First-principles data

[DD-r²SCANH] CaAgRhH6 [F-43m], uniaxial strain ∥ [001]: +1.5%, transverse dimensions constant: computed min. direct gap = 5.180 eV
[MS2] Ni2CuSn [I4/mmm] (remark: doubtful: it includes the strain energy of another functional's geometry): formation enthalpy = -0.18 eV/atom
[OFR2] ZrAgGa [I4mm]: density of states N(E) averaged over approximately EF ± 0.2 eV = 0.400 states/eV per atom, mean carrier speed at the Fermi energy = 5.232 10⁵ m/s
[HSE06] Rb4AgH5 [R-3m], at the lattice parameters of Rb4KH5: computed energy band gap = 2.07 eV
[r2SCAN] rocksalt ZrC, under uniaxial strain of +1% in the [111] direction: lowest optical phonon frequency at Γ (imaginary shown as negative) = 396.0 cm-1
[r2SCAN] Ti2Ru3AgAl2 [I-4m2]: phonon-limited basal-plane resistivity at 300 K = 21.05 μΩ·cm, 300 K lattice-scattering resistivity along c = 62.50 μΩ·cm, electron-phonon coupling strength λ = 0.226, electron mean free path at 300 K = 7.793 nm
[PBEsol] SnSi5C6 [P3m1]: CBM effective mass = 0.44 m0
[rev-vdW-DF2] GeC [P42/mnm], at the lattice parameters of SiC: lowest optical phonon frequency at Γ (imaginary shown as negative) = -81.20 cm-1
[MACE-MPA-0 (machine-learned potential)] Rh2In3 [P-3m1]: volume = 19.9 Å³/atom
[HSE06] La4Mg3Ga [R-3m]: formation enthalpy = -0.29 eV/atom
[WC] TaPd6Sn [P4/mmm] (remark: doubtful: it includes the strain energy of another functional's geometry): formation enthalpy = -0.51 eV/atom
[HSE06] BeInAlSeS3 [P1]: mixing energy relative to BeInAlSe4 and BeInAlS4 in the I-4 structure = 3.736 meV/atom
[rVV10] Hf2Se3S [P-3m1]: elastic tensor component C33 = 42.09 GPa, elastic tensor component C44 = 10.55 GPa, frequency of the highest optical mode at Γ in the computed cell = 275.3 cm-1, mixing energy relative to HfS2 and HfSe2 in the P-3m1 structure = 3.076 meV/atom, ν (Hill average) = 0.234
[PBEsol] Ca4PbTe5 [I4/mmm], strained +3.6% in shear between [100] and [001]: energy relative to the unstrained structure = 2.075 meV/atom, shear stress = 0.582 GPa
[PET-OMat-S (machine-learned potential)] ScVF6 [Fm-3m]: volume = 16.1 Å³/atom
[PET-OMat-S (machine-learned potential)] La2Ir [P-3m1]: formation enthalpy = -0.61 eV/atom